First-principles data

Ba2SiAsP (Pmmn, No. 59) / r2SCAN+rVV10 / average interband ε₂ between 800 and 2500 nm 13
Ba3Mn2O8 (R-3m, No. 166) / r2SCAN+U shifted to the HSE06 gap / ordinary-ray index of refraction at a wavelength of 589 nm 2.06 / n (E ∥ c, λ = 589 nm) 2.09
Zr2NiSi (Amm2, No. 38) / r²SCAN / Zr 4d contribution to N(EF) in states per eV per Zr atom 1.26 / Ni 3d contribution to N(EF) in states per eV per Ni atom 0.73 / Si 3p contribution to N(EF) in states per eV per Si atom 0.27
YV2Ir2 (I4/mmm, No. 139) / r²SCAN / formation energy per atom -0.66 eV/atom